| Compound | Theory | Remark | Electron barrier [eV] | Hole barrier [eV] |
|---|---|---|---|---|
| ErGa$_{3}$/6H-SiC(000$\bar{1}$) contact | r²SCAN with HSE06 band edges | this method failed its lab check; 4f levels left out | 1.86 | 1.05 |